According to RPBE + Boltzmann transport with electron-phonon scattering, B2 YMg (Pm-3m) (remark: the same calculation in r2SCAN missed its lab check on Hall coefficients for a constant mean free path; may not be converged) has an ordinary low-field Hall coefficient R_H at 295 K (negative for electrons) of -0.224 ×10⁻¹⁰ m³/C and a Hall mobility limited by electron-phonon scattering at T = 295 K of 0.64 cm² V⁻¹ s⁻¹.

At the r2SCAN with spin–orbit coupling + Boltzmann transport with a constant mean free path level, WCoB (Pnma) (r2SCAN structure, axes b < a < c) (remark: the same calculation in r2SCAN missed its lab check) shows an ordinary Hall coefficient R_0 at 295 K in a weak field parallel to a (negative for electron-like carriers) of 1.53 ×10⁻¹⁰ m³/C, a normal Hall coefficient at 295 K (low field along b, negative for n-type conduction) of 9.06 ×10⁻¹⁰ m³/C, an ordinary weak-field Hall coefficient at 295 K with the field along the c axis (negative for electron-like carriers) of -8.32 ×10⁻¹⁰ m³/C and a directionally averaged low-field Hall coefficient R_0 at T = 295 K of 0.760 ×10⁻¹⁰ m³/C.

According to r2SCAN + Boltzmann transport with a constant mean free path, YPtAl (Pnma) (r2SCAN-relaxed structure, b < a < c) (remark: this method missed its lab check; the mean Hall coefficient's sign depends on the scattering that is assumed; the bands' parts of the mean Hall coefficient nearly cancel, so unequal scattering could change even its sign) has an ordinary Hall coefficient R_0 at 295 K in a weak field parallel to a (negative for electron-like carriers) of -0.951 ×10⁻¹⁰ m³/C, a normal Hall coefficient at 295 K (low field along b, negative for n-type conduction) of -4.46 ×10⁻¹⁰ m³/C, an ordinary weak-field Hall coefficient at 295 K with the field along the c axis (negative for electron-like carriers) of 2.45 ×10⁻¹⁰ m³/C and a directionally averaged low-field Hall coefficient R_0 at T = 295 K of -0.987 ×10⁻¹⁰ m³/C.

At the r2SCAN with spin–orbit coupling + Boltzmann transport with a constant relaxation time level, Ca3Au (Pnma) (DFT-r2SCAN optimised structure, c_0 < a_0 < b_0) (remark: the same calculation in r2SCAN missed its lab check on Hall coefficients for a constant mean free path; a component's sign depends on the scattering that is assumed) shows an ordinary Hall coefficient R_0 at 295 K in a weak field parallel to a (negative for electron-like carriers) of 2.77 ×10⁻¹⁰ m³/C, a normal Hall coefficient at 295 K (low field along b, negative for n-type conduction) of 5.92 ×10⁻¹⁰ m³/C, an ordinary weak-field Hall coefficient at 295 K with the field along the c axis (negative for electron-like carriers) of 9.12 ×10⁻¹⁰ m³/C and a directionally averaged low-field Hall coefficient R_0 at T = 295 K of 5.94 ×10⁻¹⁰ m³/C.

According to LAK + Boltzmann transport with a constant mean free path, gamma-TiAl (P4/mmm) (r2SCAN structure) (remark: the same calculation in r2SCAN missed its lab check; a component's sign depends on the scattering that is assumed) has an ordinary Hall coefficient R_0 at 295 K in a weak field parallel to a (negative for electron-like carriers) of -0.337 ×10⁻¹⁰ m³/C, an ordinary weak-field Hall coefficient at 295 K with the field along the c axis (negative for electron-like carriers) of 0.298 ×10⁻¹⁰ m³/C and a directionally averaged low-field Hall coefficient R_0 at T = 295 K of -0.125 ×10⁻¹⁰ m³/C.

At the LAK + Boltzmann transport with a constant mean free path level, ScPdSi (Pnma) (r2SCAN-relaxed structure, b < a < c) (remark: the same calculation in r2SCAN missed its lab check; so anisotropic that a polycrystal's value can lie far from the mean) shows an ordinary Hall coefficient R_0 at 295 K in a weak field parallel to a (negative for electron-like carriers) of 2.99 ×10⁻¹⁰ m³/C, a normal Hall coefficient at 295 K (low field along b, negative for n-type conduction) of 0.630 ×10⁻¹⁰ m³/C, an ordinary weak-field Hall coefficient at 295 K with the field along the c axis (negative for electron-like carriers) of 3.11 ×10⁻¹⁰ m³/C and a directionally averaged low-field Hall coefficient R_0 at T = 295 K of 2.25 ×10⁻¹⁰ m³/C.

According to r2SCAN with spin–orbit coupling + Boltzmann transport with a constant mean free path, SrZn5 (P6/mmm) (geometry optimized at the r²SCAN level) (remark: the same calculation in r2SCAN missed its lab check) has an ordinary Hall coefficient R_0 at 295 K in a weak field parallel to a (negative for electron-like carriers) of 1.72 ×10⁻¹⁰ m³/C, an ordinary weak-field Hall coefficient at 295 K with the field along the c axis (negative for electron-like carriers) of 0.212 ×10⁻¹⁰ m³/C and a directionally averaged low-field Hall coefficient R_0 at T = 295 K of 1.22 ×10⁻¹⁰ m³/C.

According to r2SCAN + Boltzmann transport with electron-phonon scattering, NaPb3 (Pm-3m) (remark: this method missed its lab check on Hall coefficients for a constant mean free path) has an ordinary low-field Hall coefficient R_H at 295 K (negative for electrons) of -0.515 ×10⁻¹⁰ m³/C and a Hall mobility limited by electron-phonon scattering at T = 295 K of 1.7 cm² V⁻¹ s⁻¹.

At the HSE06 + Boltzmann transport with a constant relaxation time level, BaPdSb2 (Cmcm) (r2SCAN structure, axes a < c < b) (remark: the same calculation in r2SCAN missed its lab check on Hall coefficients for a constant mean free path; without dispersion, so weakly bound layers or chains may lie too far apart; so anisotropic that a polycrystal's value can lie far from the mean) shows an ordinary Hall coefficient R_0 at 295 K in a weak field parallel to a (negative for electron-like carriers) of -7.02 ×10⁻¹⁰ m³/C, a normal Hall coefficient at 295 K (low field along b, negative for n-type conduction) of 2.84 ×10⁻¹⁰ m³/C, an ordinary weak-field Hall coefficient at 295 K with the field along the c axis (negative for electron-like carriers) of 13.6 ×10⁻¹⁰ m³/C and a directionally averaged low-field Hall coefficient R_0 at T = 295 K of 3.13 ×10⁻¹⁰ m³/C.

At the r2SCAN + Boltzmann transport with a constant relaxation time level, CsCl-type CaCd (geometry optimized at the r²SCAN level) (remark: this method missed its lab check on Hall coefficients for a constant mean free path) shows an ordinary low-field Hall coefficient R_H at 295 K (negative for electrons) of -0.045 ×10⁻¹⁰ m³/C.

According to r2SCAN with spin–orbit coupling + Boltzmann transport with a constant relaxation time, SrOs2P2 (I4/mmm) (geometry optimized at the r²SCAN level) (remark: the same calculation in r2SCAN missed its lab check on Hall coefficients for a constant mean free path) has an ordinary Hall coefficient R_0 at 295 K in a weak field parallel to a (negative for electron-like carriers) of 2.86 ×10⁻¹⁰ m³/C, an ordinary weak-field Hall coefficient at 295 K with the field along the c axis (negative for electron-like carriers) of -5.28 ×10⁻¹⁰ m³/C and a directionally averaged low-field Hall coefficient R_0 at T = 295 K of 0.150 ×10⁻¹⁰ m³/C.

According to PBEsol + Boltzmann transport with a constant relaxation time, Sc2Ni2In (P4/mbm) (geometry optimized at the r²SCAN level) (remark: the same calculation in r2SCAN missed its lab check on Hall coefficients for a constant mean free path; so anisotropic that a polycrystal's value can lie far from the mean) has an ordinary Hall coefficient R_0 at 295 K in a weak field parallel to a (negative for electron-like carriers) of 0.298 ×10⁻¹⁰ m³/C, an ordinary weak-field Hall coefficient at 295 K with the field along the c axis (negative for electron-like carriers) of -8.35 ×10⁻¹⁰ m³/C and a directionally averaged low-field Hall coefficient R_0 at T = 295 K of -2.59 ×10⁻¹⁰ m³/C.

At the PBEsol + Boltzmann transport with a constant relaxation time level, Nb5Pd4P4 (I4/m) (geometry optimized at the r²SCAN level) (remark: the same calculation in r2SCAN missed its lab check on Hall coefficients for a constant mean free path) shows an ordinary Hall coefficient R_0 at 295 K in a weak field parallel to a (negative for electron-like carriers) of 0.846 ×10⁻¹⁰ m³/C, an ordinary weak-field Hall coefficient at 295 K with the field along the c axis (negative for electron-like carriers) of 8.94 ×10⁻¹⁰ m³/C and a directionally averaged low-field Hall coefficient R_0 at T = 295 K of 3.54 ×10⁻¹⁰ m³/C.

At the HSE06 + Boltzmann transport with a constant mean free path level, beta-MoB (DFT-r2SCAN optimised structure, c_0 < a_0 < b_0) (remark: the same calculation in r2SCAN missed its lab check) shows an ordinary Hall coefficient R_0 at 295 K in a weak field parallel to a (negative for electron-like carriers) of -0.481 ×10⁻¹⁰ m³/C, a normal Hall coefficient at 295 K (low field along b, negative for n-type conduction) of -0.555 ×10⁻¹⁰ m³/C, an ordinary weak-field Hall coefficient at 295 K with the field along the c axis (negative for electron-like carriers) of -1.15 ×10⁻¹⁰ m³/C and a directionally averaged low-field Hall coefficient R_0 at T = 295 K of -0.727 ×10⁻¹⁰ m³/C.

At the r2SCAN with spin–orbit coupling + Boltzmann transport with a constant relaxation time level, MgCo6Ge6 (P6/mmm) (geometry optimized at the r²SCAN level) (remark: the same calculation in r2SCAN missed its lab check on Hall coefficients for a constant mean free path; so anisotropic that a polycrystal's value can lie far from the mean) shows an ordinary Hall coefficient R_0 at 295 K in a weak field parallel to a (negative for electron-like carriers) of 1.73 ×10⁻¹⁰ m³/C, an ordinary weak-field Hall coefficient at 295 K with the field along the c axis (negative for electron-like carriers) of -11.7 ×10⁻¹⁰ m³/C and a directionally averaged low-field Hall coefficient R_0 at T = 295 K of -2.76 ×10⁻¹⁰ m³/C.

At the HSE06 + Boltzmann transport with a constant mean free path level, fluorite-type LaH2 (geometry optimized at the r²SCAN level) (remark: the same calculation in r2SCAN missed its lab check) shows an ordinary low-field Hall coefficient R_H at 295 K (negative for electrons) of -0.078 ×10⁻¹⁰ m³/C.